| Compound | Symmetry | Functional | Remark | Alloy formation enthalpy from the P4/mmm parent compounds Ba2IrAgN and Ca2IrAgN [meV per atom] |
|---|---|---|---|---|
| Ag2Ir2Ca3BaN2 | Fmmm | LAK | doubtful: it includes the strain energy of another functional's geometry | 58.12 |